1. CsGdCdSe3 (space group Cmcm): r2SCAN+rVV10 (remark: without LO-TO splitting) top optical phonon 209 cm-1
2. InSiTe3 (space group C2/m, no. 12): r2SCAN+rVV10 and r2SCAN electron Frohlich coupling 0.676, electron polaron binding 11 meV, electron polaron mass 0.52 m_e, hole Frohlich coupling 0.633, hole polaron binding 11 meV, hole polaron mass 0.48 m_e
3. TmCsSiS4 (space group P2_12_12_1, no. 19): r2SCAN+rVV10 rms displacement along one axis at 0 K (Cs) 0.051 Å, rms displacement along one axis at 0 K (Tm) 0.036 Å, rms displacement along one axis at 0 K (Si) 0.048 Å, rms displacement along one axis at 0 K (S) 0.054 Å
4. CeNa6O5 (space group I4mm, no. 107), temp. 300 K: r2SCAN meta-GGA median free path (heat carriers) 13 nm, median speed (heat carriers) 2.9 km/s, median lifetime (heat carriers) 3.7 ps